The Mn_{Si} defect in 4H-SiC (4H polytype, charge -1, spin 2, on the quasi-cubic site of Si, about Cs symmetry, nucleus: Si with 4 C at 1.85 to 1.90 Å, 3.12 Å from the atom with the most spin, mean of 2 alike) was studied in PBEsol on HSE06 geometries (remark: the isotropic part lacks core polarization), where its isotropic hyperfine constant a(²⁹Si) equals -9.36 MHz and its anisotropic part b of the silicon-29 hyperfine interaction (where A∥ = a + 2b) equals -0.67 MHz.
Within r²SCAN on HSE06 geometries, Be on Si's site in diamond cubic Si in Fd-3m (charge -1, spin 1/2, about C3v symmetry, nucleus: Si with 4 Si at 2.36 to 2.38 Å, 5.77 Å from the atom with the most spin, mean of 3 alike) (remark: probably depends on the cell's size; the isotropic part lacks core polarization) is found to have an isotropic hyperfine constant a(²⁹Si) of -13.6 MHz and an anisotropic part b of the silicon-29 hyperfine interaction (where A∥ = a + 2b) of -4.51 MHz.
Va_{N}-Si_{N} in β-Si₃N₄ (charge -3, spin 1/2, on the N site with 3 Si at a mean 1.74 Å and the N site with 3 Si at a mean 1.74 Å, about C1 symmetry, nucleus: Si with 3 Si at 2.18 to 2.20 Å, part of the defect, 3.39 Å from the atom with the most spin) was studied in r²SCAN on HSE06 geometries (remark: the isotropic part lacks core polarization), where its isotropic hyperfine constant a(²⁹Si) equals 18.1 MHz and its anisotropic part b of the silicon-29 hyperfine interaction (where A∥ = a + 2b) equals 2.70 MHz.
N_{O}-Mg_{Si} in alpha-quartz SiO₂ in P3₂21 (charge +1, spin 1, about C1 symmetry, nucleus: Si with 3 O at 1.59 to 1.60 Å and 1 N at 1.93 Å, 1.93 Å from the atom with the most spin) was studied in PBEsol on HSE06 geometries (remark: the isotropic part lacks core polarization), where its isotropic hyperfine constant a(²⁹Si) equals -26.5 MHz and its anisotropic part b of the silicon-29 hyperfine interaction (where A∥ = a + 2b) equals -2.81 MHz.